formula & case & functional & remark & result \\
\hline
5-atom niobium cluster on the (110) surface of molybdenum & no reaction with the surface & r2SCAN+rVV10 & this method missed its lab check & energy of the heaped or upright form relative to the flat-lying form 1.20 eV \\
hydroxylated β-Ga$_2$O$_3$(010) (5.8 terminal OH/nm², 5.8 bridging OH/nm²) & C atom (in C5H7O2; bonded to O and 2 C; one of 2 alike) of reacted acetylacetone (enol) (split into C5H7O2 (on Ga) and H (on O)), surface coverage 0.73 nm⁻² & PBEsol ΔSCF on r2SCAN+rVV10 geometries & not checked against measurements; other products may be lower & core-level C 1s binding-energy shift relative to C bonded to O and 2 C in gaseous Hacac, C-O 1.25 Å, C-C 1.43 to 1.50 Å -0.86 eV \\